rev-vdW-DF2 run on Nb4TiSe8Te2 (P3m1) finished: average volume per atom = 22.5 Å3/atom